DFT results

Crystal	Case	Theory	Remark	Zn 2p3/2 binding energy shift relative to the substrate peak [eV]
hydroxylated wurtzite ZnO(0001), with 5.6 bridging OH per nm²	surface Zn atom (bonded to 3 O, and to N of the adsorbate; 1.2 Å below the adsorbate-free surface's top heavy atom; one of 2 alike) beside intact adsorbed SiMe2(NMe2)2, coverage 0.92 per nm²	HSE06 ΔSCF on r2SCAN+rVV10 geometries	its lab check passed, but had no case like this; the slab has an unscreened polarization field; the slab's own field lowers the top's lines by roughly 0.2 eV against the substrate's; a bond of the surface opens	0.24